Relaxed structures from a DFT study of a free-standing 0.45 nm thick (001) film of Cu3Al (Pmmn); with the a axis shorter than b, 4 atomic layers, both faces Al/Cu-terminated and cut 0.77 Å above the next Cu layer

They can include metastable forms, forms that only their symmetry keeps from distorting, and reference structures, such as a clean host or a free molecule. Many lattices were held, and may come from another functional.

A film (2 Al and 6 Cu atoms), relaxed in PBEsol:
8
Lattice="4.1885 0 0 0 5.1371 0 0 0 18" pbc="T T F"
Al 0 0 7.691
Cu 0 2.569 7.771
Cu 2.094 1.29 8.088
Cu 2.094 3.847 8.088
Cu 0 1.279 9.912
Cu 0 3.858 9.912
Cu 2.094 0 10.229
Al 2.094 2.569 10.309

A film (2 Al and 6 Cu atoms), relaxed in r2SCAN:
8
Lattice="4.1885 0 0 0 5.1371 0 0 0 18" pbc="T T F"
Al 0 0 7.684
Cu 0 2.569 7.742
Cu 2.094 1.288 8.088
Cu 2.094 3.849 8.088
Cu 0 1.28 9.912
Cu 0 3.857 9.912
Cu 2.094 0 10.258
Al 2.094 2.569 10.316
